DFT results

Crystal & Symmetry & Functional & Result \\
\hline
Sn7Ir2Ru & Fmm2, #42 & r2SCAN meta-GGA & Vzz at the Ru nucleus -3.79 ×10²¹ V/m²; EFG asymmetry parameter η at the Ru site 0.05; modulus of the ruthenium nuclear quadrupole coupling e²Qq/h 42.2 MHz; highest Ru NQR frequency 12.6 MHz \\
MgInRhO4 & P4122 & r2SCAN meta-GGA & 2p orbital population per O atom (occupied states) 5.0; O 2p-band center vs. VBM (occupied states) -3.99 eV \\
Ga2Ni3V & P4/mmm, #123 & r2SCAN meta-GGA & imaginary part of the interband dielectric function at 0.5 eV 88; imaginary part of the interband dielectric function at 0.75 eV 53; imaginary part of the interband dielectric function at 1 eV 30; imaginary part of the interband dielectric function at 1.25 eV 21; imaginary part of the interband dielectric function at 1.5 eV 16; imaginary part of the interband dielectric function at 2 eV 17 \\
RuLa2Se & P4mm, #99 & r²SCAN+rVV10 & absorption cross section per unit volume of a small sphere in water from 400 to 700 nm 18 μm²/μm³; absorption cross section per unit volume of a small sphere in water from 700 to 1350 nm 5.9 μm²/μm³ \\